First-principles data

## Ca2Nb2SnGe in Cmcm, +1% uniaxial strain along [010]
r²SCAN+SOC results
calculated E_gap: 0.00 eV

## Co3Ga4Pt in No. 146
r2SCAN results
net spin moment: 0.37 μB per atom

## Ge2PbS3 in P-3m1
PET-OMAD-S (machine-learned potential) results
modulus of rigidity (Hill average): 35.30 GPa
Young's modulus (Voigt–Reuss–Hill average): 89.48 GPa
stiffness matrix element C11: 106.3 GPa
stiffness matrix element C12: 29.53 GPa
stiffness matrix element C13: 52.43 GPa
stiffness matrix element C33: 96.82 GPa

## Sn4Ti in No. 65
rVV10 results
density of electronic states g(E) within roughly 0.4 eV on either side of the Fermi level: 0.632 states/eV per atom
modulus of rigidity (Hill average): 31.46 GPa
Young's modulus (Voigt–Reuss–Hill average): 80.14 GPa
νH: 0.274
polycrystalline P-wave velocity: 3.929 km/s
polycrystalline transverse sound velocity: 2.193 km/s

## Al3Hf2Mn4 in No. 164, magnetic ordering: ferromagnetic
MS-B86bl results
density of electronic states g(E) within roughly 0.4 eV on either side of the Fermi level: 0.557 states/eV per atom
electron spin polarization in an energy window around EF: -74.87 %
maximum local spin moment: 1.636 μB

## HfK2Se4Sn in No. 74
r2SCAN results
hole effective mass (harmonic mean over directions): 0.283 m_e
E − E(P2/m order, 46% unlike pairs): 16.83 meV per atom

## HfP6Sc8 in No. 148, P = 1.5 GPa
r2SCAN results
cell volume per atom: 20.1 A^3/atom

## AgAlMg2S4 in No. 42
HSE06 results
cell volume per atom: 22.0 A^3/atom

## Ba2O9SrTiZr2 in No. 164, cell parameters taken from Ba2SrZr2PbO9
SCAN results
calculated E_gap: 2.86 eV

## BiFrMn in No. 129
SOGGA results
formation energy from the elements: 0.04 eV/atom

## AlO4W in No. 12, +1% (100) biaxial strain
PBEsol results
remark: doubtful
average electron effective mass: 3.54 m_e

## CoFe14Pb in No. 65
PBEsol results
net spin moment: 2.15 μB per atom

## CaFeO6PbSr in No. 216
PBEsol results
density of electronic states g(E) within roughly 0.2 eV on either side of the Fermi level: 0.411 states/eV per atom
electron spin polarization in an energy window around EF: -78.90 %
maximum local spin moment: 2.654 μB

## AgCu2FrS2 in No. 12, ordered C2/m structure with 33% unlike-atom pairs
r2SCAN results
E − E(C2/m order, 67% unlike pairs): 8.553 meV per atom

## AsB4P3 in No. 121, uniaxially strained by -3% along [001], zero transverse strain
PBEsol results
calculated E_gap: 0.64 eV

## S2W, nanosheet
r2SCAN results
conduction band minimum below the vacuum level: 3.99 eV

## Cr3Mo3Si2 in No. 148, uniaxial [1-100] strain of -1%
r2SCAN results
cell volume per atom: 12.9 A^3/atom

## AlMo4TiW2 in No. 160, uniaxial [0001] strain of +2%
r2SCAN results
cell volume per atom: 15.7 A^3/atom

## InLaS2 in No. 166, -1.5% (0001) biaxial strain
HSE06 results
average electron effective mass: 0.99 m_e

## FeGe2Sc2Zn4 in No. 139
PBEsol results
density of electronic states g(E) within roughly 0.2 eV on either side of the Fermi level: 0.444 states/eV per atom
electron spin polarization in an energy window around EF: -22.00 %
modulus of rigidity (Hill average): 49.68 GPa
Young's modulus (Voigt–Reuss–Hill average): 127.1 GPa
stiffness matrix element C11: 153.9 GPa
stiffness matrix element C12: 60.15 GPa

## WN in P63mc, -0.8% biaxial strain in the (0001) plane
r2SCAN results
density of electronic states g(E) within roughly 0.4 eV on either side of the Fermi level: 0.374 states/eV per atom
mean in-plane stress σ∥ (positive = tensile): -4.928 GPa

## Nb7O30W6 in No. 143
HSE06 results
formation energy from the elements: -2.24 eV/atom

## PbS in P63mc, -2% biaxial strain in the (0001) plane
HSE06 results
calculated Eg (direct): 0.975 eV
lab value: unstrained PbS (rocksalt, Fm-3m): smallest direct gap = 0.41 eV (300 K, direct)

## Ba2GeO6Ti in No. 123
HSE06 results
calculated E_gap: 3.57 eV